Simulation summary

| Crystal | System | Theory | Result |
|---|---|---|---|
| pristine W(110) | reaction C2F3O* → CF3* + CO* at a full inhibitor layer of CF3COOH (bound by CF3COOH → C2OF3* + O* + ½ H2; 3.4 per nm²), simulation cell cross-section 1.48 nm² | r2SCAN+rVV10 | C-C distance at the transition state, for a bond that the reaction breaks 2.14 Å; lower bound on the magnitude of the imaginary vibrational frequency at the transition state 297 cm^-1; zero-point vibrational energy correction to the reaction barrier -0.06 eV |
| otherwise H-covered diamond(111) | reaction C2H4(g) → C2H4* (addition to dangling bonds; one C atom bonds to the bare site) at a bare C atom, a neighbouring C bears H, 0.88 nm² cell | r2SCAN+rVV10 | d(C–C) at the TS (bond formed) 2.28 Å; lower bound on the imaginary vibrational wavenumber of the transition state 304 cm^-1 |